Computed values

the reaction CH3CH(CH3)NH* → CH3CH(CH3)N* + H* on Al/Cu-terminated θ-CuAl2(101); rev-vdW-DF2; N-H distance in the transition state (breaking bond): 1.53 Å; magnitude of the transition state's imaginary frequency (rigid slab): 1224 cm-1; net Bader charge on the adsorbate in the transition state: -1.28 e; zero-point correction to the forward barrier: -0.22 eV
N2H4* → NH2NH* + H* on Ru(10-15) with 1.2 2,4-dimethylpentadienyl ligands per nm² preadsorbed, 1.69 nm² cell, dmpd: 2,4-dimethylpentadienyl; rev-vdW-DF2; N-H distance in the transition state (breaking bond): 1.51 Å; magnitude of the transition state's imaginary frequency (rigid slab): 1230 cm-1; net Bader charge on the adsorbate in the transition state: -0.20 e; zero-point correction to the forward barrier: -0.24 eV
reaction Hf(N(CH3)2)3Cp(NH)* → Hf(HN(CH3)2)(N(CH3)2)2CpN* on Hf/N-terminated HfN(100); rev-vdW-DF2; N-H distance in the transition state (breaking bond): 1.34 Å; N-H distance in the transition state (forming bond): 1.31 Å; magnitude of the transition state's imaginary frequency (rigid slab): 1344 cm-1; net Bader charge on the adsorbate in the transition state: -1.40 e; zero-point correction to the forward barrier: -0.15 eV
the reaction NH* → H* + N* on Al/Ni-terminated NiAl(110) precovered with 7.5 Al(CH3) per nm², 0.94 nm² cell; rev-vdW-DF2 (remark: the barrier may be too high, as the path starts above the reactants' lowest state; the surface itself rearranges; the layer rearranges into a higher form than its reference, and a lower one may exist); N-H distance in the transition state (breaking bond): 1.62 Å; magnitude of the transition state's imaginary frequency (rigid slab): 1023 cm-1; net Bader charge on the adsorbate in the transition state: -1.67 e; zero-point correction to the forward barrier: -0.18 eV